Compound, Space group, System, expt., Method, Remark, Result
SnSi2Ge3, Cm, -, -, DFT (PBEsol), -, cell volume per atom 23.4 A^3/atom
(110) B2 SiCo surface, -, 13.8 Å thick film, -, DFT (PBE), -, calculated bandgap energy 0.00 eV
(100) LiSiNO surface, Pca21, 7.8 Å thick film, -, DFT (PBEsol), -, IP 6.06 eV
(0001) α-quartz SiO2 surface, -, 10.9 Å thick film, "bulk SiO2 (quartz, P3121): band gap 9.0 eV (approximate)", PW91, -, calculated bandgap energy 3.94 eV
HfTi3O8, Immm, -, -, CHGNet 0.3.0 (machine-learned potential), -, cell volume per atom 11.2 A^3/atom
Ta3CN2, Amm2, -, -, DFT (PBE), -, enthalpy of formation -0.90 eV atom⁻¹
(11-20) CdZnSSe surface, R3m, 8.2 Å thick film, -, DFT (PBE), -, mean NN distance 2.415 Å; distance between the top and bottom atomic planes of the slab 7.044 Å; minimum interatomic distance 2.314 Å
Ti3WAl8, Amm2, "Mn_Ti (site 2 of 3), sublattice concentration 1/9", -, DFT (PBEsol), -, substitution energy E_sub 1.28 eV
LiScO2, I41/amd, -, "a = 4.179, c = 9.361 Å (tetragonal, Rietveld refinement)", DFT (PBEsol), -, a-axis length 4.176 Å; c lattice constant 9.214 Å
(001) cubic SnO2 surface, Pa-3, 7.8 Å thick film, -, DFT (PBE), -, mean NN distance 2.038 Å; distance between the top and bottom atomic planes of the slab 6.939 Å; minimum interatomic distance 1.992 Å
(11-20) CrMnTe2 surface, R3m, 4.4 Å thick film, -, DFT (PBEsol), -, average DOS within approximately ±0.2 eV of the Fermi level 0.581 states/eV per atom; spin polarization ratio near the Fermi energy 98.55 %; max. atomic spin moment ms 4.699 μ_B
RuCuAl4, P4/nmm, -, -, PET-OMat-S (machine-learned potential), -, frequency of the lowest Γ-point optical mode (negative values denote imaginary frequencies) 24.04 cm^-1
ordered Ga1.5Al0.5O3, Cm, "neutral Vac_Ga (site 1 of 3), 30-atom supercell", -, r²SCAN+D3(BJ)-ATM, -, total magnetization of the cell 3 μ_B; max. atomic spin moment ms 0.533 μ_B
SnGe3Si4C8, R3m, -, -, HSE06@PBE, -, calculated bandgap energy 2.08 eV
(100) SiC surface, C2/m, 10.0 Å thick film, SiC (phase not stated): mean surface energy 2.8 J/m² (ceramic), r2SCAN meta-GGA, -, surface formation energy 1.33 J/m²
2H-GaS, -, "2D form, N = 3 layers", GaS (P63/mmc): ionisation energy 6.5 eV, r2SCAN meta-GGA, -, IP 6.08 eV
Mg2Ga3AlO8, Cm, "neutral Vac_Ga (4-fold site), 28-atom supercell, referenced to the pure elements", -, MACE-MPA-0+D3(BJ) (machine-learned potential), -, E_form 9.16 eV
ordered In0.5Ga0.5Te, R-3m, -, -, vdW-DF-cx, -, average DOS within approximately ±0.2 eV of the Fermi level 0.441 states/eV per atom; average Fermi velocity 8.520 10⁵ m/s
Ti6BSi2, P-62m, -, -, DFT (PBE), -, enthalpy of formation -0.66 eV atom⁻¹
Li2MnTa3O8, R3m, -, -, r2SCAN meta-GGA, -, average DOS within approximately ±0.4 eV of the Fermi level 0.275 states/eV per atom; spin polarization ratio near the Fermi energy 7.74 %; max. atomic spin moment ms 4.319 μ_B
In3Ga3P5As, Cm, -, -, DFT (PBE), -, enthalpy of formation -0.30 eV atom⁻¹
ordered W0.5Mo0.5B2, R3m, "neutral Vac_Mo, 24-atom supercell", -, r2SCAN meta-GGA, -, average DOS within approximately ±0.4 eV of the Fermi level 0.255 states/eV per atom
LiNbO2, P63/mmc, "F substituting for O, 1 in 16", -, DFT (PBEsol), -, substitution energy E_sub 2.06 eV
(100) rutile GeO2 surface, -, 4.5 Å thick film, -, RPBE, -, IP 8.46 eV
TiV3Al2C2, P3m1, -, -, r2SCAN meta-GGA, -, average DOS within approximately ±0.4 eV of the Fermi level 0.489 states/eV per atom
(010) InAl2As3 surface, Imm2, 12.4 Å thick film, -, SCAN, doubtful: it includes the strain energy of another functional's geometry, surface formation energy 0.85 J/m²
ordered Sn0.2Si0.8C, R3m, "As_C (site 3 of 5), sublattice concentration 1/20", -, DFT-LDA, doubtful, substitution energy E_sub 2.32 eV
NiFe, R-3m, "(10-10) surface, 5.7 Å film", -, DFT (PBE), doubtful: it includes the strain energy of another functional's geometry, surface formation energy 2.22 J/m²
(001) β-MoB surface, -, 6.1 Å thick film, -, PW91, -, work function φ 4.15 eV
MnPtGa, P63/mmc, "neutral Vac_Ga, 36-atom supercell", -, DFT (PBEsol), doubtful, total magnetization of the cell 41.56 μ_B
LiFeP, P4/nmm, "(100) surface, 7.3 Å film", -, r2SCAN meta-GGA, doubtful, average DOS within approximately ±0.2 eV of the Fermi level 0.612 states/eV per atom
In4Te3, R-3m, "neutral Vac_In (next to 6 Te), In-rich limit, 28-atom supercell", -, MACE-MPA-0 (machine-learned potential), -, E_form 0.34 eV